First-principles data

- unsupported (101) nanosheet comprising 6 cationic layers of orthorhombic Pca21-ZrO2, c as polar axis, positive polar surface functionalized with OH⁻ and negative one with H⁺, areal density 1 per 37 Å² each: HSE06 on r²SCAN+rVV10 geometries (remark: this method missed its lab check; sensitive to the arrangement of H; the k-mesh can miss a band edge) IE from the bulk valence band edge (P⁺ face) 6.95 eV, bulk-referenced ionization potential of the negatively polarized surface 6.92 eV
- freestanding (101)-oriented rutile TiO2 (P42/mnm) film 3 cation layers thick, before adsorption: HSE06 on r²SCAN+rVV10 geometries (remark: not checked against measurements; the k-mesh can miss a band edge) energy from the valence band maximum to the vacuum level (average of both surfaces) 7.50 eV, electron affinity E_vac − E_C (avg. of both sides) 4.01 eV, calculated band-gap energy (counting any surface states) 3.5 eV
- unsupported (111) nanosheet comprising 5 cationic layers of orthorhombic Pca21-HfO2, c-axis polarization, 6 H2O added to each side of the slab, in-plane cell area 45 Å²: one-shot HSE06 on r²SCAN+rVV10 orbitals and geometries (remark: this method missed its lab check; some molecules are loosely bound and turn easily; sensitive to the arrangement of H; the k-mesh can miss a band edge) IE from the bulk valence band edge (P⁺ face) 5.67 eV, bulk-referenced ionization potential of the negatively polarized surface 8.71 eV
- unsupported (110) nanosheet comprising 8 cationic layers of orthorhombic Pca21-Hf0.5Zr0.5O2, polar axis c, Hf and Zr in alternate planes, with 1 × (3 O replaced by 2 N) on each face per 37 Å² cell: r²SCAN+rVV10 (remark: the same calculation in HSE06 missed its lab check; the k-mesh can miss a band edge) E_vac − E_VBM(bulk) on the side with the higher vacuum level 6.02 eV, ionization energy from the bulk VBM at the surface with the lower vacuum level 5.67 eV
- a free-standing (0001) film of 8 cation layers cut from α (corundum, R-3c) Al2O3, indexed on a 4.8 × 4.8 × 13.0 Å cell, with 1 HF taken up on each face per 20 Å² cell: one-shot HSE06 on r²SCAN+rVV10 orbitals and geometries (remark: this method missed its lab check; sensitive to the arrangement of H; the k-mesh can miss a band edge) ionisation energy from the bulk band edge (mean of both faces) 10.56 eV
- β-Ga2O3 film (C2/m phase, (-201) orientation, free-standing, 6 cation layers), indices based on a 12.2 × 3.0 × 5.8 Å unit cell, 2×1 supercell, coverage of 2 HCl per 45 Å² on each side: r²SCAN+rVV10 (remark: the same calculation in HSE06 missed its lab check; sensitive to the arrangement of H; the k-mesh can miss a band edge) ionisation energy from the bulk band edge (mean of both faces) 8.68 eV
- unsupported (100) nanosheet comprising 6 cationic layers of orthorhombic Pca21-HfO2, polar c direction, nothing adsorbed, each 51 Å² 1×2 cell with 1 O vacancy and 2 La in place of Hf, La in the top cation plane: one-shot HSE06 on r²SCAN+rVV10 orbitals and geometries (remark: not checked against measurements; the doped film is only metastable; the k-mesh can miss a band edge) depth of the valence band maximum below the vacuum level of the face near the dopants 6.34 eV, ionization energy at the surface far from the dopants 8.45 eV, electron affinity χ on the dopant side 1.62 eV, far-side electron affinity 3.73 eV, calculated band-gap energy (counting any surface states) 4.7 eV
- free-standing (0001) film of 4 cation layers cut from layered hexagonal (P63/mmc) AlN, hkl relative to a 3.3 Å × 3.3 Å × 4.1 Å cell, unpassivated: one-shot HSE06 on r²SCAN+rVV10 orbitals and geometries (remark: not checked against measurements; the k-mesh can miss a band edge) energy from the valence band maximum to the vacuum level (average of both surfaces) 6.38 eV, electron affinity E_vac − E_C (avg. of both sides) 1.61 eV, calculated band-gap energy (counting any surface states) 4.8 eV
- a free-standing (100) film of 8 cation layers cut from rock salt (Fm-3m) MgO, 2×2 cell, with 1 × (O added as a peroxide) on each face per 35 Å² cell: one-shot HSE06 on r²SCAN+rVV10 orbitals and geometries (remark: not checked against measurements; the k-mesh can miss a band edge) energy from the valence band maximum to the vacuum level (average of both surfaces) 6.81 eV, electron affinity E_vac − E_C (avg. of both sides) 1.38 eV, calculated band-gap energy (counting any surface states) 5.4 eV
- (11-20)-cut slab of B4 (wurtzite, P63mc) GaN with 5 cationic layers and vacuum on both sides, before adsorption: one-shot HSE06 on r²SCAN+rVV10 orbitals and geometries (remark: this method missed its lab check; the k-mesh can miss a band edge) ionisation energy from the bulk band edge (mean of both faces) 6.75 eV
- vacuum-separated HfO2 (-111) slab containing 6 cation layers and constructed from the monoclinic structure (space group P21/c), 2 Hf replaced by Gd in the middle of the film, with 1 O vacancy, per 44 Å² cell, no adsorbates: one-shot HSE06 on r²SCAN+rVV10 orbitals and geometries (remark: not checked against measurements; the k-mesh can miss a band edge; 4f levels left out) E_vac − E_VBM at the surface with the higher E_vac 7.61 eV, ionization energy of the surface with the lower vacuum level 7.04 eV, E_EA on the high-vacuum-level side of the film 2.97 eV, electron affinity (EA) on the lower-vacuum-level side 2.40 eV, calculated band-gap energy (counting any surface states) 4.6 eV